- NO on an a-Al₂O₃ surface with an OH density of 7.2 nm⁻², molecular adsorption, coverage 0.90 nm⁻²: RPBE-D3//r²SCAN+rVV10 (remark: not checked against measurements; one small patch, and a learned potential made the glass; the surface is metastable, as it has a lower form) adsorption energy E_ads (negative = exothermic) -0.29 eV
- atomic Cl on AlN(0001) with a 3:1 mix of NH₂ and NH₃ on the top-layer Al atoms, adsorbate loading of 1.00 per nm²: r²SCAN+rVV10 (remark: not checked against measurements; the slab has an unscreened polarization field) adsorption energy E_ads (negative = exothermic) -1.35 eV, adsorption energy relative to ½ Cl₂ -0.05 eV
- MoO₂I₂* on Si-terminated Mo₃Si(110): optB88-vdW//rev-vdW-DF2 (remark: the same calculation in rev-vdW-DF2 missed its lab check) E_ads (negative if bound) -3.86 eV, E_f (vs. Mo(s), HI(g), H₂O(g), H₂(g)) -4.77 eV
- EtSH adsorbed on Mo(110), with half a layer of O in threefold hollows (2×1), coverage 0.89 per nm², intact: r²SCAN+rVV10 (remark: not checked against measurements; at best metastable, as a reacted form is lower in r2SCAN+rVV10) adsorption energy E_ads (negative = exothermic) -1.23 eV
- atomic Cl adsorbed on α-quartz SiO2(0001) with 9.7 F per nm², adsorbate loading of 0.70 per nm²: HSE06-D3//r²SCAN+rVV10 (remark: not checked against measurements) adsorption energy E_ads (negative = exothermic) -0.15 eV, adsorption energy relative to ½ Cl₂ 1.16 eV
- C₂H₂ adsorbed on Si(100)-(2×1) with one OH and one H per dimer, all OH on the same side of the row, molecular adsorption, coverage 0.85 nm⁻²: HSE06-D3//r²SCAN+rVV10 (remark: not checked against measurements; at best metastable, as a reacted form is lower in r2SCAN+rVV10) adsorption energy E_ads (negative = exothermic) -0.37 eV
- CF2 adsorbed on TiN(111), with a full layer of NH in the places of the next N, coverage 1.08 per nm², intact: vdW-DF2 (remark: not checked against measurements; an idealized termination; at best metastable, as a reacted form is lower in r2SCAN+rVV10) adsorption energy E_ads (negative = exothermic) -0.88 eV
- RuCp2 adsorbed on aminated monoclinic HfO2(001), with 3.8 bridging NH2 and 3.8 bridging OH per nm², molecular adsorption, coverage 0.95 nm⁻²: RPBE-D3//r²SCAN+rVV10 (remark: not checked against measurements; the surface is metastable, as it has a lower form) adsorption energy E_ads (negative = exothermic) -0.70 eV
- SiI3N(C(CH3)(NCH3))(CH3) adsorbed on Si-terminated MnP-type RhSi(011) (axes b < a < c): optB88-vdW//rev-vdW-DF2 (remark: the same calculation in rev-vdW-DF2 missed its lab check; a lower, chelated state may have been missed) E_ads (negative if bound) -1.65 eV, E_f vs. CH₄(g), NH₃(g), SiH₄(g), HI(g) and H₂(g) 0.05 eV
- (CH₃)₃CNH₂* on Si-terminated TaSi₂(10-12): rev-vdW-DF2 (remark: this method missed its lab check) E_ads (negative if bound) -1.16 eV, formation energy relative to CH₄(g), NH₃(g) and H₂(g) 1.44 eV
- H₂* on Si-terminated NiSi₂(111): rev-vdW-DF2 (remark: this method missed its lab check) E_ads (negative if bound) -0.05 eV
- HI adsorbed on the Si-terminated (10-11) surface of hexagonal MoSi₂: rev-vdW-DF2 (remark: this method missed its lab check; some starts fell apart, so it may be short-lived) E_ads (negative if bound) -0.32 eV